Simulation summary

## sodium holmium fluoride NaHoF4 in P4/nbm, tetragonal
r2SCAN0 results
remark: 4f levels left out
calculated band gap: 10.56 eV

## Cu2SiTe3 in Cc, monoclinic
HSE06 results
volume: 26.3 Å³/atom